Simulation summary

| crystal | case | theory | remark | adsorption energy for molecular (undissociated) adsorption, negative if favourable [eV] |
|---|---|---|---|---|
| amorphous HfO2 with 6.7×10¹⁴ OH/cm² | Hf(NO3)4 adsorbed on a full inhibitor layer of (dimethylamino)trimethylsilane (bound by SiMe3(NMe2) + H* → SiC3H9* + C2H7N; 2.5 per nm²), supercell area of 1.19 nm² | HSE06-D3(BJ)//r2SCAN+rVV10 | not checked against measurements; it binds more strongly between the inhibitors; one patch of a glass that a learned potential made | -0.69 |
| amorphous Si3N4 with 4.3 NH2 and 4.3 NH per nm², carrying the product of N-H* + CoCp2 → N-Co(C5H5)* + CpH | H2 adsorbed, supercell area of 1.16 nm² | ωB97M-V//r2SCAN+rVV10 | not checked against measurements; a bond of the adsorbed molecule is much longer than in the gas; includes a rearrangement of the surface; one patch of a glass that a learned potential made; the precursor's own reaction is doubtful; the reference surface relaxed to a lower form; the slab has a lower form | -0.27 |
| bare Cu(100) | tricarbonyl(trimethylenemethane)ruthenium adsorbed on a full inhibitor layer of butanethiol (bound by BuSH → C4H9S* + ½ H2; 5.9 per nm²), less one molecule per cell,, 1.01 nm² cell | optB88-vdW//r2SCAN+rVV10 | not checked against measurements; the reference layer relaxed to a lower form | -0.54 |
| amorphous MoO3 with 4.1 × 10¹⁴ OH/cm² (model of Mo native oxide) | H2O adsorbed on a full inhibitor layer of pyridine (bound by pyridine → C5H4N* + H*; 2.0 per nm²), supercell area of 1.46 nm² | HSE06-D3(BJ)//r2SCAN+rVV10 | r2SCAN+rVV10 missed its lab check on layers' densities and losses; a structure isn't fully relaxed; its electronic state is in doubt; one patch of a glass that a learned potential made | 0.05 |